When a (11-20)-oriented Ti4SbN2S surface [P-6m2] (6.4 Å thick) is calculated with r2SCAN+D3(BJ), the theoretical E_gap is 0.0 eV.
We ran hybrid DFT (HSE06) on the (110) surface of VPt3Zn2 [P4/mmm] (7.8 Å film) and found that its theoretical E_gap is 0.0 eV.
We ran hybrid DFT (HSE06) on a (110)-oriented Al2NP surface [Pmc21] (15.1 Å thick) and found that its theoretical E_gap is 2.2 eV.
When a (100)-oriented slab of Pt3Ti (film thickness ~8 Å) is calculated with DFT (r2SCAN), the theoretical E_gap is 0.0 eV.